DFT results

Q: What does HSE give for Mg₂Pd₂Sn (Immm) (using the Mg₂Pd₂Ga cell parameters)?
A: The N(E) within ~0.2 eV of EF is 0.303 states/eV per atom.

Task: estimate the HSE12s result for Zr₂Ti₃VO₂ (Imm2) (-1.2% uniaxial strain parallel to [010]).
Answer: N(E) within ~0.2 eV of EF 0.464 states/eV per atom